Crystal  Symmetry  Case  Method  Remark  Result
cubic Al3Lu  Pm-3m  stoichiometric crystal  PBEsol + transition-state theory with r2SCAN vibrations  the same calculation in r2SCAN missed its lab check on diffusion in compounds; a lower path may exist  Arrhenius activation energy of the Al net-transport diffusion coefficient (not the tracer one) at 300 °C 2.20 eV; lg D of Al at 100 °C, mass-transport diffusivity rather than tracer diffusivity, D in cm² s⁻¹ -30.0; lg D of Al at 300 °C, mass-transport diffusivity rather than tracer diffusivity, D in cm² s⁻¹ -19.6; lg D of Al at 400 °C, mass-transport diffusivity rather than tracer diffusivity, D in cm² s⁻¹ -16.8
amorphous ternary oxide containing indium and gallium in a mole ratio of 1 to 1  -  Ga atom (bonded to 5 O; 2.38 Å from the defect) at interstitial H (charge -1; as a hydroxyl; nearest metals Ga at 2.4 Å, Ga at 2.5 Å, Ga at 2.5 Å, Ga at 2.8 Å and In at 2.9 Å)  r²SCAN  such values missed their lab check; a learned potential made the glass; it may ionize in a larger cell; metals trap two of the electrons, and in HSE06 such forms are almost never as stable as charge +1; includes a lasting rearrangement of the glass  nuclear quadrupole coupling constant C_Q of ⁷¹Ga 16.1 MHz; electric-field-gradient (EFG) asymmetry η 0.31
Mo(110), with half a layer of O in threefold hollows (2×1)  -  surface Mo atom (bonded to 2 O and 10 Mo, and to N of the adsorbate; 1.1 Å below the adsorbate-free surface's top heavy atom) beside intact adsorbed Zr(NMe2)4, coverage 0.89 per nm²  r2SCAN ΔSCF on r2SCAN+rVV10 geometries  its lab check passed, but had no case like this; partly dissociated, with a bond stretched by over 18%  Mo 3d5/2 core-electron binding energy (CEBE) from E_F on a scale anchored to one measured line 228.37 eV; XPS chemical shift of Mo 3d5/2 from the substrate component 0.48 eV; initial-state contribution to the substrate-referenced molybdenum 3d5/2 binding-energy shift 0.52 eV; final-state term of ΔE_B(Mo 3d5/2) relative to the substrate peak -0.04 eV
peroxo species hosting self-trapped holes (charge state +2) in amorphous In-Ga-Zn-O (cation composition 3:1:2)  -  on atoms within a few Å of an O site at the top of the valence band, originally bonded to Zn at 1.95 Å, Zn at 2.00 Å, In at 2.08 Å, Zn at 2.39 Å  HISS  a learned potential made the glass; not checked against measurements, and a related check on crystals missed; one site in one model  (2+/0) defect level below the bottom of the conduction band 1.45 eV; (2+/0) defect level above the top of the valence band 1.52 eV
V_O centre in the near-interface region of the SiO2/4H-SiC(11-20) system  -  1.7 Å into the amorphous SiO2 from interface 2, at a site bonded to 2 Si  r²SCAN  one site in one model; shallow levels aren't counted; the defect moves or rebonds away from this site  thermodynamically stable charge state with E_F at the 4H-SiC valence band maximum 2 e; stable charge q for a Fermi energy at the 4H-SiC conduction-band edge 0.00 e
reaction LaH2(OH)(g) → LaH2(g) + OH(g)  -  -  CCSD(T)//ωB97X-D3(BJ)  not checked against measurements  BDE at 0 K 5.48 eV
hydrogenated amorphous silicon, with 10% H (modelled as H12Si108)  -  one CO2 molecule, at one cell's lowest site, centred 2.36 Å from the nearest atom of the undisturbed glass, closest contact O to H 2.32 Å  PBE0-D3(BJ) on r2SCAN+rVV10 geometries  not checked against measurements; a learned potential made the glass; for the intact gas, which may also react with the glass  ΔE_sol (free gas → dissolved state, negative if exothermic) -0.26 eV
a-Si3N4 slab terminated by NH2 (4.3 nm⁻²) and NH (4.3 nm⁻²)  -  MoO2Cl2 adsorbed on a full inhibitor layer of HCOOH (bound by HCOOH + NH2* → CHO2* + NH3; 4.3 per nm²), 1.16 nm² cell, gas at 10 Pa  transition-state theory on rev-vdW-DF2//r2SCAN+rVV10  not checked against measurements; one patch of a glass that a learned potential made; the slab has a lower form; with estimated vibrations  log10(equilibrium coverage) of the molecularly adsorbed species at 400 °C, as a fraction of sites and with reactions neglected -8.6
gas-phase dissociation ZrCl3(SMe) → ZrCl3 + SMe  -  -  r2SCAN-D4//ωB97X-D3(BJ)  not checked against measurements  BDE at 0 K 3.54 eV
tetragonal copper dialuminide  I4/mcm  P interstitial, under 1 bar of P2, if no compound forms  r²SCAN  not checked against measurements  log10 of the phosphorus solubility (atoms per host atom) at 100 °C -7.0; log10 of the phosphorus solubility (atoms per host atom) at 400 °C -5.9; log10 of the phosphorus solubility (atoms per host atom) at 800 °C -5.2
amorphous phase of In-Ga-Zn-O with 1:4:1 cation stoichiometry  -  Ga atom (bonded to 4 O at 1.80 to 1.90 Å), defect-free, quenched sample 1  HSE06 on r2SCAN geometries  such values missed their lab check; a learned potential made the glass  nuclear quadrupole coupling constant C_Q of ⁷¹Ga 23.4 MHz
loss of neutral CO from FeBr2(CO)⁻ to form FeBr2⁻ in the gas phase  -  -  ωB97M-V//ωB97X-D3(BJ)  not checked against measurements  energy change on dissociation at 0 K 0.67 eV
transformation of H2O2 plus Ge(OH)2(OGeH3)2 into Ge(OH)2(OOH)(OGeH3) plus GeH3(OH) under aqueous conditions  -  undissociated molecules at 1 mol/L in pure water, no explicit solvent  DLPNO-CCSD(T)/CBS//B3LYP-D4 plus ωB97M-V/SMD solvation  checked against only a few measurements  Gibbs free energy of reaction at 25 °C 15.1 kJ mol⁻¹
bare Cu(111)  -  reaction HfCp(NMe2)3 → C11H22HfN3* + H* (by C-H scission; HfCp(NMe2)3 = (cyclopentadienyl)tris(dimethylamido)hafnium) at a full inhibitor layer of methanesulfonic acid (bound by MeSO3H → CH3SO3* + ½ H2; 5.4 per nm²), 1.48 nm² cell  r2SCAN+rVV10  not checked against measurements; a spectator ligand has slipped on or left its metal; an unconfirmed saddle; the inhibitors move aside, over an unknown barrier; the reference layer relaxed to a lower form  TS energy relative to separated reactants 1.05 eV; activation barrier relative to the adsorbed state 1.79 eV; inhibitor-induced shift in transition-state energy (inhibited minus uninhibited surface, each at its best site) 1.70 eV
gaseous Mo(CO)5(PH3)  -  name: pentacarbonyl(phosphine)molybdenum  B2GP-PLYP-D3(BJ)//ωB97X-D3(BJ)  not checked against measurements; the ion is at best metastable  electron affinity E(optimized neutral) − E(optimized anion) 0.50 eV; vertical detachment energy of the anion 0.57 eV
orthorhombic LaAg2  Imma  r2SCAN structure, axes a < b < c  PBEsol + Boltzmann transport with a constant relaxation time  the same calculation in r2SCAN missed its lab check on Hall coefficients for a constant mean free path; a component's sign depends on the scattering that is assumed  ordinary Hall effect (OHE) coefficient in a weak a-axis magnetic field at 295 K (negative for electrons) -2.43 ×10⁻¹⁰ m³/C; ordinary Hall coefficient for B ∥ b and ω_cτ ≪ 1 at 295 K (R_H < 0 for electrons) -0.621 ×10⁻¹⁰ m³/C; 295 K low-field ordinary Hall coefficient (B along c, electrons negative, holes positive) 0.508 ×10⁻¹⁰ m³/C; 295 K ordinary Hall coeff. (low field, avg. over directions, − for electrons, + for holes) -0.848 ×10⁻¹⁰ m³/C
monoclinic P21/c Hf0.5Zr0.5O2 co-doped with Ga (6.25%) and Ta (6.25%) on the cation sublattice  -  stress-free, one quasi-random Hf14Zr14Ga2Ta2O64 cell  GGA-PBEsol  not checked against measurements  average ion-clamped dielectric constant ε_∞ 5.17
bare amorphous Al2O3  -  surface O atom (bonded to H and 2 Al; donating an H bond to O; 0.2 Å below the adsorbate-free surface's top heavy atom) beside reacted H2O (split into OH (on Al) and H (on O)), coverage 0.90 per nm²  r2SCAN on r2SCAN+rVV10 geometries  one small patch, and a learned potential made the glass; other products may be lower  ground-state Bader charge of O -1.55 e; QTAIM charge of O in the presence of the core hole, including the hole's charge -0.89 e
dissociation of NO3 into NO2 and O in the gas phase  -  parent molecule: the neutral radical of the nitrato ligand  B2GP-PLYP-D3(BJ)//ωB97X-D3(BJ)  not checked against measurements  BDE at 0 K 1.88 eV
amorphous Ga-Zn oxide (Ga:Zn = 1:2)  -  Zn atom (bonded to 5 O at 1.98 to 2.30 Å), defect-free, quenched sample 1  LAK on r2SCAN geometries  such values missed their lab check; a learned potential made the glass; the sign means little, as η is near 1  ⁶⁷Zn NMR quadrupolar coupling parameter C_Q -14.9 MHz
H-covered InP(001)-2×2  -  reaction InCH3(g) → InCH3* (adsorption of a growth species), one H on each dimer, 1.39 nm² cell  r2SCAN+rVV10  its k-points omit Γ, so the gap may be too wide  highest occupied level of the slab (before adsorption, relative to vacuum) -5.05 eV; lowest unoccupied level of the slab (before adsorption, relative to vacuum) -3.59 eV; highest occupied level of the slab (with the molecule adsorbed, relative to vacuum) -4.88 eV; lowest unoccupied level of the slab (with the molecule adsorbed, relative to vacuum) -3.58 eV
short-circuited SrMoO3(001)/wurtzite Al0.67Sc0.33N(0001)/SrMoO3(001) capacitor with SrO-terminated electrodes  -  8 cation planes thick, ordered alloy with zigzag chains of the rarer cation, cubic perovskite SrMoO3 strained to fit the film, abrupt single-domain model  TASK on r2SCAN+rVV10 geometries  the same calculation in HSE06 missed its lab check; an electrode reconstructed; sensitive to spin; carriers spilled into the film in r2SCAN+rVV10, so barriers and fields reflect a pinned band edge, not the interface  conduction-band offset from the electrode Fermi level (P away from the interface) 2.41 eV; n-type Schottky barrier with polarisation pointing towards the interface -0.77 eV; E_F − E_V at the interface that the polarisation points away from 0.50 eV; p-type SBH (polarization into the interface) 3.68 eV
Ir  Fm-3m  free-standing 1.22 nm diameter [111] nanowire, 55 atoms per repeat  PBEsol on rescaled r2SCAN geometries  not checked against measurements  energy per atom relative to the bulk crystal at 0 K 0.999 eV/atom; excess energy per unit nominal surface area at 0 K 3.46 J m-2
gas-phase reaction MnCp(CO)2(CNMe) → MnCp(CO)(CNMe) + CO  -  CNMe: methyl isocyanide  a collision-limit estimate on r2SCAN-D4//PBE0-D3(BJ)  not checked against measurements  log₁₀ of the upper-bound high-pressure-limit rate coefficient in s⁻¹ at 200 °C -5.7; log₁₀ of the upper-bound high-pressure-limit rate coefficient in s⁻¹ at 300 °C -1.2; log₁₀ of the upper-bound high-pressure-limit rate coefficient in s⁻¹ at 400 °C 1.9